Simulation summary

Calculations on an N atom (in C8H23HfN4; bonded to N, 2 C and Hf) of the adsorbed product of the step O-Hf(NEtMe)3* + Me2NNH2 → O-Hf(NEtMe)2(NHNMe2)* + HNEtMe (earlier: Hf(NEtMe)4 binds at O-H and loses NEtMe as HNEtMe) on α-cristobalite SiO2(101) slab with single (Q3) silanols at a coverage of 4.9 nm⁻² (surface coverage 0.61 nm⁻²) with HSE06 ΔSCF on r²SCAN+rVV10 geometries (remark: not checked against measurements; the product may have lower forms) yield a core-level N 1s binding-energy shift (relative to N bonded to N and 2 C in gaseous Me2NNH2) of 0.26 eV.